Computed values

| compound | system | functional | O-C bond length in the molecule [Å] | aperture widening (avg. in-plane shift of nearest atoms away from guest) [Å] | max. atomic displacement (sheet) [Å] | distortion energy of the sheet [eV] | total m_spin [μ_B] |
|---|---|---|---|---|---|---|---|
| one CO molecule on free-standing graphene with a six-atom hole (one ring) whose 6 rim atoms each carry one H | at the transition state for passing through | r2SCAN+rVV10 | 1.142 | 0.08 | 1.14 | 0.59 | 0.00 |
| one CO molecule on free-standing monolayer h-BN with a six-atom hole (one ring) whose 6 rim atoms each carry one H | at the transition state for passing through | r2SCAN+rVV10 | 1.142 | 0.14 | 1.46 | 0.71 | 0.00 |